crystal & space group & system & method & result \\
\hline
C6Ca2GaPt & P-6m2, hexagonal & - & DFT-r2SCAN & formation energy -0.39 eV/atom \\
O2TiZr & P-6, hexagonal & - & DFT-r2SCAN & G 128 GPa; Young modulus 320 GPa \\
RbYZnTe3 & Cmcm & - & r²SCAN+rVV10 & net magnetization 0.00 μB/atom \\
NiRhSi & P-62m, hexagonal & - & DFT-r2SCAN & net magnetization 0.00 μB/atom \\
AsHfSe & P4/nmm, tetragonal & - & r²SCAN+rVV10 & crystal density 9.54 g/cc; ΔE vs. competing phases 138 meV/atom; cohesive energy 5.22 eV/atom; DOS at EF 0.29 per eV per atom \\
Mg2Pt & Fddd & (011) surface & DFT-r2SCAN & E_vac − EF 3.87 eV \\
Ca center in GaN & - & - & VASP (PBE+U) & defect level position above Ev 0.6873 eV; classical barrier for hole capture 0.0365 eV; log10 of the hole-capture rate coefficient -5.40 cm³/s; rate coefficient for radiative electron capture 0.171 10⁻¹³ cm³/s \\
B2MgO6Pb & R-3, rhombohedral & - & HSE06+D3 & computed band-gap energy 3.94 eV \\
Si: silicon with 1 B and 3 O added, and 1 Si removed, in charge state −1, structure df31c0 & - & - & our DFT code (PBEsol) & ΔE vs. initial structure 0.29 eV \\
HgZr(101) slab & P4/mmm, tetragonal & - & r²SCAN+rVV10 & γ_surf 1.60 J/m2 \\
Cu2P2Th & P-3m1, trigonal & - & DFT (LDA) & crystal density 8.19 g/cc; DOS at EF 0.04 per eV per atom \\
ScPd2Pb & Fm-3m & - & r²SCAN+rVV10 & formation energy -0.71 eV/atom \\
As5Ti4(0001) slab & P-3m1, trigonal & - & DFT-r2SCAN & γ_surf 0.40 J/m2 \\
HfMgN2 & R-3m, rhombohedral & - & r²SCAN+rVV10 & formation energy -1.73 eV/atom \\
sodium tetrafluoroaluminate & Cmcm, orthorhombic & - & DFT-r2SCAN & formation energy -3.61 eV/atom \\
Al deposited on Al(100) at 190 K at a rate of 0.5 ML/s & - & - & VASP (PBE) & energy barrier for adatom migration on a terrace 0.265 eV; activation energy for step descent 0.308 eV; log10 of the number of islands per cm² 12.50; bare area fraction of the seed at θ = 1 ML 14.8 %; atoms exchanged into the seed 0.0 % \\
Ce7N8Te2 & C2/m & (100) surface & r²SCAN+rVV10 & γ_surf 1.02 J/m2 \\
YZrSb & I4/mmm & - & r²SCAN+rVV10 & crystal density 6.65 g/cc; ΔE vs. competing phases 14 meV/atom; cohesive energy 5.33 eV/atom; DOS at EF 0.93 per eV per atom \\
CsOs2P2 & I4/mmm, tetragonal & - & r²SCAN+rVV10 & crystal density 8.58 g/cc; cohesive energy 5.46 eV/atom; DOS at EF 0.47 per eV per atom \\
CaPb2I6 & R-3m & - & rev-vdW-DF2 & average volume per atom 41.7 Å^3/atom \\
cobalt dioxide(0001) slab & P-3m1, trigonal & - & DFT-PBE & γ_surf 0.01 J/m2 \\
MgMo3Na4O12 & Ia-3, cubic & - & DFT-r2SCAN & formation energy -2.30 eV/atom \\
Ca4O5Sr & I4/m, tetragonal & - & DFT-r2SCAN & formation energy -3.15 eV/atom \\
CSi2ThW2 & P4/mmm, tetragonal & - & DFT-r2SCAN & net magnetization 0.00 μB/atom \\
AcAl3Pd2 & Cmcm, orthorhombic & - & DFT-r2SCAN & average volume per atom 19.7 Å^3/atom \\
CsCu3S2 & P-3m1, trigonal & - & r²SCAN+rVV10 & formation energy -0.59 eV/atom \\
CNaO3Rb & P6_3/mmc, hexagonal & - & DFT-r2SCAN & computed Eg (direct) 4.93 eV \\
aluminate sodalite Al6Ca4O12S & - & - & DFT-r2SCAN & crystal density 2.47 g/cc; ΔE vs. competing phases 11 meV/atom; cohesive energy 6.15 eV/atom \\
P10S3Si17 & Pm, monoclinic & - & DFT-r2SCAN & crystal density 2.16 g/cc; ΔE vs. competing phases 51 meV/atom; cohesive energy 4.25 eV/atom \\
rock-salt scandium monoxide(311) slab & - & - & DFT-PBE & E_vac − EF 2.95 eV \\
Ba2SrSb2 & Pnma & - & DFT-r2SCAN & crystal density 4.72 g/cc; ΔE vs. competing phases 46 meV/atom; cohesive energy 3.44 eV/atom \\
1:2 ordered perovskite barium magnesium niobate & - & V_O× defect, under oxygen-rich conditions & DFT-r2SCAN & energy of formation 6.52 eV \\